Computed values

gaseous GaF3(OMe2), name: (dimethyl ether)trifluorogallium
functional: binary-encounter-Bethe (BEB) theory on Hartree-Fock orbitals with an ωB97M-V threshold
remark: not checked against measurements
electron-impact ionization rate coefficient (Maxwellian electrons, kT = 2 eV): 3.8e-17 m³/s
electron-impact ionization rate coefficient (Maxwellian electrons, kT = 3 eV): 5.7e-16 m³/s
electron-impact ionization rate coefficient (Maxwellian electrons, kT = 5 eV): 6.2e-15 m³/s
electron-impact ionization rate coefficient (Maxwellian electrons, kT = 10 eV): 4.9e-14 m³/s

gaseous TiCpBr3, name: tribromo(cyclopentadienyl)titanium
functional: binary-encounter-Bethe (BEB) theory on Hartree-Fock orbitals with an ωB97M-V threshold
remark: not checked against measurements; Hartree-Fock's electronic state may differ from DFT's
electron-impact ionization rate coefficient (Maxwellian electrons, kT = 2 eV): 7.6e-16 m³/s
electron-impact ionization rate coefficient (Maxwellian electrons, kT = 3 eV): 6e-15 m³/s
electron-impact ionization rate coefficient (Maxwellian electrons, kT = 5 eV): 3.8e-14 m³/s
electron-impact ionization rate coefficient (Maxwellian electrons, kT = 10 eV): 1.8e-13 m³/s

gaseous ZrCp2Me, name: bis(cyclopentadienyl)(methyl)zirconium
functional: binary-encounter-Bethe (BEB) theory on Hartree-Fock orbitals with an ωB97M-V threshold
remark: not checked against measurements; Hartree-Fock's electronic state may differ from DFT's
electron-impact ionization rate coefficient (Maxwellian electrons, kT = 2 eV): 2.2e-15 m³/s
electron-impact ionization rate coefficient (Maxwellian electrons, kT = 3 eV): 1.1e-14 m³/s
electron-impact ionization rate coefficient (Maxwellian electrons, kT = 5 eV): 5.4e-14 m³/s
electron-impact ionization rate coefficient (Maxwellian electrons, kT = 10 eV): 2.3e-13 m³/s

gaseous In(EtCp)Me, name: (ethylcyclopentadienyl)(methyl)indium
functional: binary-encounter-Bethe (BEB) theory on Hartree-Fock orbitals with an ωB97M-V threshold
remark: not checked against measurements
electron-impact ionization rate coefficient (Maxwellian electrons, kT = 2 eV): 1.6e-15 m³/s
electron-impact ionization rate coefficient (Maxwellian electrons, kT = 3 eV): 8.5e-15 m³/s
electron-impact ionization rate coefficient (Maxwellian electrons, kT = 5 eV): 4.1e-14 m³/s
electron-impact ionization rate coefficient (Maxwellian electrons, kT = 10 eV): 1.8e-13 m³/s

gaseous InMe2(OtBu), name: (tert-butoxo)dimethylindium
functional: binary-encounter-Bethe (BEB) theory on Hartree-Fock orbitals with an ωB97M-V threshold
remark: not checked against measurements
electron-impact ionization rate coefficient (Maxwellian electrons, kT = 2 eV): 4.5e-16 m³/s
electron-impact ionization rate coefficient (Maxwellian electrons, kT = 3 eV): 3.7e-15 m³/s
electron-impact ionization rate coefficient (Maxwellian electrons, kT = 5 eV): 2.6e-14 m³/s
electron-impact ionization rate coefficient (Maxwellian electrons, kT = 10 eV): 1.4e-13 m³/s

gaseous SiEtCl3, name: trichloro(ethyl)silane
functional: binary-encounter-Bethe (BEB) theory on Hartree-Fock orbitals with an ωB97M-V threshold
remark: not checked against measurements
electron-impact ionization rate coefficient (Maxwellian electrons, kT = 2 eV): 1.9e-16 m³/s
electron-impact ionization rate coefficient (Maxwellian electrons, kT = 3 eV): 2.2e-15 m³/s
electron-impact ionization rate coefficient (Maxwellian electrons, kT = 5 eV): 1.8e-14 m³/s
electron-impact ionization rate coefficient (Maxwellian electrons, kT = 10 eV): 1.1e-13 m³/s

gaseous MoCl3(PMe3), name: trichloro(trimethylphosphine)molybdenum
functional: binary-encounter-Bethe (BEB) theory on Hartree-Fock orbitals with an ωB97M-V threshold
remark: not checked against measurements; Hartree-Fock's electronic state may differ from DFT's; a ground state's spin is unsure
electron-impact ionization rate coefficient (Maxwellian electrons, kT = 2 eV): 6.8e-16 m³/s
electron-impact ionization rate coefficient (Maxwellian electrons, kT = 3 eV): 5.1e-15 m³/s
electron-impact ionization rate coefficient (Maxwellian electrons, kT = 5 eV): 3.3e-14 m³/s
electron-impact ionization rate coefficient (Maxwellian electrons, kT = 10 eV): 1.8e-13 m³/s

gaseous Al(SiH3), name: (silyl)aluminium
functional: binary-encounter-Bethe (BEB) theory on Hartree-Fock orbitals with an ωB97M-V threshold
remark: not checked against measurements
electron-impact ionization rate coefficient (Maxwellian electrons, kT = 2 eV): 1.2e-15 m³/s
electron-impact ionization rate coefficient (Maxwellian electrons, kT = 3 eV): 5.9e-15 m³/s
electron-impact ionization rate coefficient (Maxwellian electrons, kT = 5 eV): 2.6e-14 m³/s
electron-impact ionization rate coefficient (Maxwellian electrons, kT = 10 eV): 9.5e-14 m³/s

gaseous MoO2(OiPr), name: isopropoxodioxomolybdenum
functional: binary-encounter-Bethe (BEB) theory on Hartree-Fock orbitals with an ωB97M-V threshold
remark: not checked against measurements; Hartree-Fock's electronic state may differ from DFT's
electron-impact ionization rate coefficient (Maxwellian electrons, kT = 2 eV): 1.9e-16 m³/s
electron-impact ionization rate coefficient (Maxwellian electrons, kT = 3 eV): 1.8e-15 m³/s
electron-impact ionization rate coefficient (Maxwellian electrons, kT = 5 eV): 1.4e-14 m³/s
electron-impact ionization rate coefficient (Maxwellian electrons, kT = 10 eV): 8.5e-14 m³/s

gaseous ReI3, name: rhenium triiodide
functional: binary-encounter-Bethe (BEB) theory on Hartree-Fock orbitals with an ωB97M-V threshold
remark: not checked against measurements; Hartree-Fock's electronic state may differ from DFT's
electron-impact ionization rate coefficient (Maxwellian electrons, kT = 2 eV): 9.6e-16 m³/s
electron-impact ionization rate coefficient (Maxwellian electrons, kT = 3 eV): 6.9e-15 m³/s
electron-impact ionization rate coefficient (Maxwellian electrons, kT = 5 eV): 3.9e-14 m³/s
electron-impact ionization rate coefficient (Maxwellian electrons, kT = 10 eV): 1.7e-13 m³/s

gaseous Et2S2, name: diethyl disulfide
functional: binary-encounter-Bethe (BEB) theory on Hartree-Fock orbitals with an ωB97M-V threshold
remark: not checked against measurements
electron-impact ionization rate coefficient (Maxwellian electrons, kT = 2 eV): 6.3e-16 m³/s
electron-impact ionization rate coefficient (Maxwellian electrons, kT = 3 eV): 4.5e-15 m³/s
electron-impact ionization rate coefficient (Maxwellian electrons, kT = 5 eV): 2.7e-14 m³/s
electron-impact ionization rate coefficient (Maxwellian electrons, kT = 10 eV): 1.3e-13 m³/s

gaseous Hf(iPr)(OMe)3, name: isopropyltrimethoxohafnium
functional: binary-encounter-Bethe (BEB) theory on Hartree-Fock orbitals with an ωB97M-V threshold
remark: not checked against measurements; Hartree-Fock's electronic state may differ from DFT's
electron-impact ionization rate coefficient (Maxwellian electrons, kT = 2 eV): 6.2e-16 m³/s
electron-impact ionization rate coefficient (Maxwellian electrons, kT = 3 eV): 4.6e-15 m³/s
electron-impact ionization rate coefficient (Maxwellian electrons, kT = 5 eV): 3e-14 m³/s
electron-impact ionization rate coefficient (Maxwellian electrons, kT = 10 eV): 1.6e-13 m³/s

gaseous Pd(allyl)(NH2), name: (allyl)(amido)palladium
functional: binary-encounter-Bethe (BEB) theory on Hartree-Fock orbitals with an ωB97M-V threshold
remark: not checked against measurements; Hartree-Fock's electronic state may differ from DFT's
electron-impact ionization rate coefficient (Maxwellian electrons, kT = 2 eV): 6.5e-16 m³/s
electron-impact ionization rate coefficient (Maxwellian electrons, kT = 3 eV): 4.1e-15 m³/s
electron-impact ionization rate coefficient (Maxwellian electrons, kT = 5 eV): 2.2e-14 m³/s
electron-impact ionization rate coefficient (Maxwellian electrons, kT = 10 eV): 1.1e-13 m³/s

gaseous RhHF2, name: difluorohydridorhodium
functional: binary-encounter-Bethe (BEB) theory on Hartree-Fock orbitals with an ωB97M-V threshold
remark: not checked against measurements; Hartree-Fock's electronic state may differ from DFT's
electron-impact ionization rate coefficient (Maxwellian electrons, kT = 2 eV): 3.4e-17 m³/s
electron-impact ionization rate coefficient (Maxwellian electrons, kT = 3 eV): 4.3e-16 m³/s
electron-impact ionization rate coefficient (Maxwellian electrons, kT = 5 eV): 4.2e-15 m³/s
electron-impact ionization rate coefficient (Maxwellian electrons, kT = 10 eV): 3e-14 m³/s

gaseous SiF3(OtBu), name: (tert-butoxy)trifluorosilane
functional: binary-encounter-Bethe (BEB) theory on Hartree-Fock orbitals with an ωB97M-V threshold
remark: not checked against measurements
electron-impact ionization rate coefficient (Maxwellian electrons, kT = 2 eV): 9.2e-17 m³/s
electron-impact ionization rate coefficient (Maxwellian electrons, kT = 3 eV): 1.1e-15 m³/s
electron-impact ionization rate coefficient (Maxwellian electrons, kT = 5 eV): 1.1e-14 m³/s
electron-impact ionization rate coefficient (Maxwellian electrons, kT = 10 eV): 7.6e-14 m³/s

gaseous MoCl2, name: molybdenum dichloride
functional: binary-encounter-Bethe (BEB) theory on Hartree-Fock orbitals with an ωB97M-V threshold
remark: not checked against measurements; Hartree-Fock's electronic state may differ from DFT's
electron-impact ionization rate coefficient (Maxwellian electrons, kT = 2 eV): 2.9e-16 m³/s
electron-impact ionization rate coefficient (Maxwellian electrons, kT = 3 eV): 2.5e-15 m³/s
electron-impact ionization rate coefficient (Maxwellian electrons, kT = 5 eV): 1.6e-14 m³/s
electron-impact ionization rate coefficient (Maxwellian electrons, kT = 10 eV): 8.2e-14 m³/s

gaseous TaCl5(thf), name: pentachloro(tetrahydrofuran)tantalum
functional: binary-encounter-Bethe (BEB) theory on Hartree-Fock orbitals with an ωB97M-V threshold
remark: not checked against measurements; its ionization threshold is unsure; Hartree-Fock's electronic state may differ from DFT's
electron-impact ionization rate coefficient (Maxwellian electrons, kT = 2 eV): 3.8e-16 m³/s
electron-impact ionization rate coefficient (Maxwellian electrons, kT = 3 eV): 4e-15 m³/s
electron-impact ionization rate coefficient (Maxwellian electrons, kT = 5 eV): 3.2e-14 m³/s
electron-impact ionization rate coefficient (Maxwellian electrons, kT = 10 eV): 1.8e-13 m³/s

gaseous Ge(CH2tBu)Cl3, name: trichloro(neopentyl)germane
functional: binary-encounter-Bethe (BEB) theory on Hartree-Fock orbitals with an ωB97M-V threshold
remark: not checked against measurements
electron-impact ionization rate coefficient (Maxwellian electrons, kT = 2 eV): 2.8e-16 m³/s
electron-impact ionization rate coefficient (Maxwellian electrons, kT = 3 eV): 3.1e-15 m³/s
electron-impact ionization rate coefficient (Maxwellian electrons, kT = 5 eV): 2.5e-14 m³/s
electron-impact ionization rate coefficient (Maxwellian electrons, kT = 10 eV): 1.5e-13 m³/s

gaseous Ti(SH)2, name: bis(sulfanyl)titanium
functional: binary-encounter-Bethe (BEB) theory on Hartree-Fock orbitals with an ωB97M-V threshold
remark: not checked against measurements; Hartree-Fock's electronic state may differ from DFT's
electron-impact ionization rate coefficient (Maxwellian electrons, kT = 2 eV): 6.7e-16 m³/s
electron-impact ionization rate coefficient (Maxwellian electrons, kT = 3 eV): 4.5e-15 m³/s
electron-impact ionization rate coefficient (Maxwellian electrons, kT = 5 eV): 2.4e-14 m³/s
electron-impact ionization rate coefficient (Maxwellian electrons, kT = 10 eV): 1.1e-13 m³/s

gaseous Se(OH)(OMe), name: hydroxo(methoxo)selenium
functional: binary-encounter-Bethe (BEB) theory on Hartree-Fock orbitals with an ωB97M-V threshold
remark: not checked against measurements
electron-impact ionization rate coefficient (Maxwellian electrons, kT = 2 eV): 3.2e-16 m³/s
electron-impact ionization rate coefficient (Maxwellian electrons, kT = 3 eV): 2.2e-15 m³/s
electron-impact ionization rate coefficient (Maxwellian electrons, kT = 5 eV): 1.3e-14 m³/s
electron-impact ionization rate coefficient (Maxwellian electrons, kT = 10 eV): 6.4e-14 m³/s

gaseous CoHF2, name: difluorohydridocobalt
functional: binary-encounter-Bethe (BEB) theory on Hartree-Fock orbitals with an ωB97M-V threshold
remark: not checked against measurements; Hartree-Fock's electronic state may differ from DFT's
electron-impact ionization rate coefficient (Maxwellian electrons, kT = 2 eV): 1.7e-17 m³/s
electron-impact ionization rate coefficient (Maxwellian electrons, kT = 3 eV): 2.4e-16 m³/s
electron-impact ionization rate coefficient (Maxwellian electrons, kT = 5 eV): 2.6e-15 m³/s
electron-impact ionization rate coefficient (Maxwellian electrons, kT = 10 eV): 2.1e-14 m³/s

gaseous TaF4(NH2), name: amidotetrafluorotantalum
functional: binary-encounter-Bethe (BEB) theory on Hartree-Fock orbitals with an ωB97M-V threshold
remark: not checked against measurements; Hartree-Fock's electronic state may differ from DFT's
electron-impact ionization rate coefficient (Maxwellian electrons, kT = 2 eV): 4.8e-17 m³/s
electron-impact ionization rate coefficient (Maxwellian electrons, kT = 3 eV): 5.3e-16 m³/s
electron-impact ionization rate coefficient (Maxwellian electrons, kT = 5 eV): 5e-15 m³/s
electron-impact ionization rate coefficient (Maxwellian electrons, kT = 10 eV): 3.8e-14 m³/s

gaseous NiF(dmap), name: (1-dimethylamino-2-propoxo)fluoronickel
functional: binary-encounter-Bethe (BEB) theory on Hartree-Fock orbitals with an ωB97M-V threshold
remark: not checked against measurements; its ionization threshold is unsure; Hartree-Fock's electronic state may differ from DFT's
electron-impact ionization rate coefficient (Maxwellian electrons, kT = 2 eV): 2.7e-16 m³/s
electron-impact ionization rate coefficient (Maxwellian electrons, kT = 3 eV): 2.3e-15 m³/s
electron-impact ionization rate coefficient (Maxwellian electrons, kT = 5 eV): 1.7e-14 m³/s
electron-impact ionization rate coefficient (Maxwellian electrons, kT = 10 eV): 1e-13 m³/s

gaseous Si(CH2tBu)Cl3, name: trichloro(neopentyl)silane
functional: binary-encounter-Bethe (BEB) theory on Hartree-Fock orbitals with an ωB97M-V threshold
remark: not checked against measurements
electron-impact ionization rate coefficient (Maxwellian electrons, kT = 2 eV): 2.7e-16 m³/s
electron-impact ionization rate coefficient (Maxwellian electrons, kT = 3 eV): 3e-15 m³/s
electron-impact ionization rate coefficient (Maxwellian electrons, kT = 5 eV): 2.5e-14 m³/s
electron-impact ionization rate coefficient (Maxwellian electrons, kT = 10 eV): 1.5e-13 m³/s